Calculated properties

Within LAK ΔSCF on r2SCAN geometries, an In atom (neighbours O at 2.09, 2.14, 2.14, 2.24, 2.30 and 2.41 Å; nearest metal Ga at 3.12 Å) in amorphous mixed oxide of indium, gallium and zinc in the atomic proportions 2:3:1 (defect-free, quenched sample 2) (remark: not checked against measurements; a learned potential made the glass) is found to have an In 3d chemical shift in binding energy, referenced to the average of all In sites in the defect-free film of -0.07 eV.
Within r2SCAN+rVV10, tetragonal PbTiO3 with a 180° domain wall parallel to (110) (at +1% biaxial strain across the polar axis) (remark: this method missed its lab check) is found to have a domain-wall width, defined as 2ξ of the fitted tanh profile of 3.1 Å.
isolated Sb atom on substrate-free 1H-WS2 single layer with a through-thickness S divacancy, one S atom missing from each face at the same lateral site was studied in HSE06+rVV10 on r2SCAN+rVV10 geometries (remark: the same calculation in r2SCAN+rVV10 missed its lab check; a lower state that displaces an atom of the sheet isn't counted), where its −ΔE_ads at the most stable site, relative to the free atom equals 3.07 eV and its relative energy of the deepest site (zero: adatom on pristine sheet) equals -2.79 eV.
Within r2SCAN with HSE06 band edges, sulfur-site boron in hawleyite (cadmium monosulfide) (remark: a further charge may be stable) is found to have a most positive stable charge state of 3 e and a lowest stable charge state q of -1 e.
Within a collision-limit estimate on r2SCAN-D4//PBE0-D3(BJ), the gas-phase reaction PH2(vinyl) → PH2 + vinyl (remark: not checked against measurements) is found to have an upper-bound log10 k(p→∞) at 200 °C, with k in s⁻¹ of -15.8, an upper-bound log10 k(p→∞) at 300 °C, with k in s⁻¹ of -9.8 and an upper-bound log10 k(p→∞) at 400 °C, with k in s⁻¹ of -5.6.
a free pair of neutral aluminum and lead atoms (lowest electronic state found) was studied in scalar-relativistic r2SCAN, where its energy gap between the two lowest electronic configurations found at 1.2 Å equals 0.93 eV, its energy gap between the two lowest electronic configurations found at 1.8 Å equals 0.89 eV, its energy gap between the two lowest electronic configurations found at 2 Å equals 0.21 eV, its energy gap between the two lowest electronic configurations found at 2.2 Å equals 0.33 eV and its energy gap between the two lowest electronic configurations found at 2.4 Å equals 0.74 eV.
An O vacancy (charge +1; the missing O was bonded to 2 In and 2 Zn; nearest metals In at 1.8 Å, Zn at 1.8 Å, Zn at 2.4 Å, In at 2.4 Å and Zn at 3.7 Å) in amorphous mixed oxide of indium, gallium and zinc in the atomic proportions 2:1:3 was studied in HSE06 on r2SCAN geometries (remark: not checked against measurements; a learned potential made the glass; it may ionize in a larger cell; this form is never the stable one in HSE06), where its overall ESR hyperfine broadening from In, Ga and H nuclei (standard deviation σ) equals 365.0 mT, its rms EPR linewidth ΔB_rms (whole pattern, In, Ga and H hyperfine structure, top-contributing nucleus left out) equals 17.8 mT and its fractional spin participation ratio in a supercell of approximately 160 atoms equals 0.042.
the gas-phase dissociative ionization e⁻ + GaMe(Me-amd) → Ga(Me-amd)⁺ + CH3 + 2 e⁻ (Me-amd: N,N'-dimethylacetamidinato) was studied in ωB97M-V//ωB97X-D3(BJ) (remark: not checked against measurements), where its thermodynamic threshold energy at 0 K equals 8.57 eV.
Within HISS, an O vacancy near the interface of nitrided SiO2 on Si(001) (5.0 Å into the amorphous SiO2 from interface 1, total charge 0, reaction: Si-Si + H2 → Si-H + H-Si) (remark: one path at one site in one model; not checked against measurements) is found to have a ΔE‡ (forward) of 2.52 eV, an E_TS − E_FS of 2.53 eV and a reaction energy (negative = exothermic) of -0.01 eV.
Within harmonic transition-state theory on RPBE//rev-vdW-DF2, the reaction Ru(dmbd)(CO)3* → Ru(CO)3* + dmbd* on Ru(0001) (dmbd: 2,3-dimethylbutadiene) (remark: a ligand is bound by another atom than usual; the path may rise further; only an estimate, as no saddle converged) is found to have a decadic logarithm of the forward rate coefficient in s⁻¹ at 200 °C of 1.9, a decadic logarithm of the forward rate coefficient in s⁻¹ at 300 °C of 4.0 and a decadic logarithm of the forward rate coefficient in s⁻¹ at 400 °C of 5.4.
The reaction BuSH → SBu* + H* (by S-H scission, opening one of the surface's Si-O bonds; BuSH = butanethiol) on Si-CH3-terminated amorphous SiO2 (4.1 groups per nm²) (1.45 nm² cell) was studied in ωB97M-V//r2SCAN+rVV10 (remark: not checked against measurements; may include the release of crowding strain; one patch of a glass that a learned potential made; the slab may have a lower form), where its ΔE_r for forming the adsorbed products from the non-interacting reactants equals -0.26 eV.
Within ωB97X-D3(BJ), gaseous Hf(CH2Ph)Cl3 (name: (benzyl)trichlorohafnium) is found to have a center-to-ligand Hf-C separation of 2.222 Å, a shortest central atom–ligand distance d(Hf–Cl) of 2.331 Å, a maximum centre-to-ligand Hf–Cl distance of 2.359 Å, a smallest ∠(C–Hf–Cl) of 101 °, a ∠(C–Hf–Cl)_max of 125 ° and a θ_min(Cl–Hf–Cl) of 104 °.
the gas-phase reaction Ge(SMe)4 → Ge(SMe)3 + SMe was studied in r2SCAN-D4//PBE0-D3(BJ) (remark: not checked against measurements), where its ΔH_diss(298 K) of the bond equals 282.4 kJ/mol.
the coincidence interface of Al(111) with Ti-terminated TiN(111) (matched at 13:12 surface cells, rotated by 16.1°, TiN strained by -1.7% and -1.7%) was studied in r2SCAN (remark: an idealized interface), where its lowest formation energy of an interfacial Al vacancy (against bulk Al) equals 0.66 eV and its lowest formation energy of an interfacial Al interstitial (against bulk Al) equals 1.68 eV.
Within HSE06 on r2SCAN geometries, a Zn atom (bonded to 4 O; 2.92 Å from the defect) at an O vacancy (charge +2; the missing O was bonded to 2 In and 1 Zn; nearest metals In at 2.3 Å, Zn at 2.3 Å, In at 2.7 Å, Zn at 2.8 Å and Zn at 2.9 Å) in amorphous In-Zn-O with In:Zn = 1:3 (remark: such values missed their lab check; a learned potential made the glass) is found to have a C_Q (e²qQ/h) of ⁶⁷Zn of -24.2 MHz.
A Cl atom (in Cl3Hf; bonded to Hf, and to W of the surface; one of 2 alike) of the adsorbed product of the step HfCl4 → HfCl3* + Cl* on clean (110) surface of tungsten (coverage 0.88 per nm²) was studied in RPBE ΔSCF on r2SCAN+rVV10 geometries (remark: not checked against measurements; the product may have lower forms), where its Cl 2p3/2 core-electron binding energy shift (ΔCEBE) relative to Cl bound to Hf in an isolated HfCl4 molecule once the adsorbate-free substrate's work function is added equals -2.15 eV.